DFT results

- HfO2 [Pca21], Sr on Hf's site next to interstitial H, charge 0, spin 1/2, about C1 symmetry: HSE (remark: this charge is never the stable one; the electron may be partly the host's own) net spin on all the H atoms 0.00 electrons, net spin on all the Hf atoms -0.02 electrons, net spin on all the O atoms 1.00 electrons, net spin on all the Sr atoms 0.02 electrons